Simulation summary

With DFT (r2SCAN), we obtain for Cu2AlGaO4 (P-3m1) (1 + 1 superlattice) a ΔH$_{f}$ of -1.9 eV per atom.
With DFT-PBEsol, we obtain for NbAgIrCu (Pmmm) a volume of 15 A^3/atom.
Calculations on Ti$_{6}$SnPb (Pm-3, #200) ((1,1) superlattice) with r²SCAN+rVV10 yield a DOS within ~0.4 eV of E$_{F}$ of 1.409 states/eV per atom.
With DFT-PBEsol, we obtain for PdPtTe$_{2}$ (P-6m2, #187) ((4,4) superlattice) a ΔH$_{f}$ of -0.3 eV per atom.
Calculations on HfPdSi (Pnma, #62) with optB86b-vdW (remark: doubtful: it includes the strain energy of another functional's geometry) yield a ΔH$_{f}$ of -1.0 eV per atom.
Calculations on a freestanding sheet of Mg$_{2}$Ga$_{2}$S$_{5}$ with MS0 yield a VBM depth below vacuum of 5.8 eV.
Calculations on VMoGe$_{4}$ (Cmme, #67) ((2,2) superlattice) with DFT (r2SCAN) yield a V–neighbour distance averaged over the 10 closest atoms of 2.687 Å.
With TASK, we obtain for CuAgP$_{2}$N$_{4}$ (P222$_{1}$, #17) ((2,2) superlattice) an electron band mass of 0.46 mₑ.